Simulation summary

When NbHf5C6 (space group P-3m1) is calculated with PBEsol, the electronic density of states near the Fermi level (within about 0.4 eV) is 0.211 states/eV per atom, the polycrystalline shear modulus in the Voigt-Reuss-Hill approximation is 198.0 GPa, the VRH Young's modulus is 473.9 GPa, the elastic stiffness c11 is 519.3 GPa, the elastic stiffness c12 is 123.2 GPa and the elastic stiffness c13 is 140.2 GPa. When HgSbS₃ (space group No. 36) is calculated with r²SCAN+D3(BJ), the electronic density of states near the Fermi level (within about 0.2 eV) is 0.307 states/eV per atom.